Calculated properties

When an O atom (bonded to 2 In and 1 Zn; 3.30 Å from the defect) at an O vacancy holding one H (charge -1; as H on metal; the missing O was bonded to 3 In and 1 Ga; nearest metals Ga at 2.0 Å, In at 2.2 Å, In at 2.3 Å, In at 2.7 Å and In at 3.0 Å) in a-InGaZnO4 at a low density of 5.53 g/cm³ is calculated with r2SCAN meta-GGA (remark: such values missed their lab check; a learned potential made the glass; metals trap two of the electrons, and in HSE06 such forms are almost never as stable as charge +1), the ¹⁷O quadrupole coupling C_Q (eQV_zz/h) is 4.44 MHz and the EFG asymmetry parameter η is 0.73.